Simulation summary

amorphous InGaZnO4, O atom (bonded to 2 In and 2 Zn; 2.69 Å from the defect) at an O vacancy holding two H (charge 0; as two H on metals; the missing O was bonded to 3 In and 1 Ga; nearest metals Ga at 1.7 Å, In at 2.1 Å, In at 2.3 Å, In at 2.6 Å and Zn at 3.4 Å) / HSE06 on r²SCAN geometries (remark: such values missed their lab check; a learned potential made the glass) / nuclear quadrupole coupling constant C_Q of ¹⁷O: 4.19 MHz